Simulation summary

- YSc3Al2N6 (space group P3m1), P3m1 order with 25% unlike pairs: r2SCAN meta-GGA formation energy from the elements -1.80 eV/atom
- TaVN2 (space group P3m1): PET-OMAD-S (machine-learned potential) formation energy from the elements -1.01 eV/atom
- Sc2In3GaN6 (space group P4mm): PET-OMAD-S (machine-learned potential) formation energy from the elements -0.58 eV/atom
- Mn3FeP4 (space group Pm): RPBE (remark: doubtful: it includes the strain energy of another functional's geometry) formation energy from the elements -0.56 eV/atom